Calculations on the reaction N2H4(g) + CH3* → N2H3* + CH4(g) (exchange with a surface group; the molecule's H atom bonds to the surface group's C atom, and the rest of the molecule stays on the surface) at a surface Ga atom on otherwise clean GaN(10-10) (a neighbouring N bears H, 1.32 nm² cell) with r2SCAN+rVV10 yield a net Bader charge of the reacting Ga atom at the saddle point of 1.67 e, a net Bader charge of the reacting C atom at the saddle point of -0.41 e, a net Bader charge of the reacting N atom at the saddle point of -0.90 e and a net Bader charge of the reacting H atom at the saddle point of 0.27 e.
With r2SCAN+rVV10, we obtain for the reaction PH2C(CH3)3(g) → PHC(CH3)3* + H* (dissociative adsorption; PHC(CH3)3 goes to the Ga atom and H to the P atom) at two bonded surface atoms (bare Ga and bare P) on bare GaP (110) surface (1.25 nm² cell) (remark: charges from the smooth valence density) a q_Bader(reacting Ga) at the TS of 0.83 e and a q_Bader(reacting H) at the TS of 0.02 e.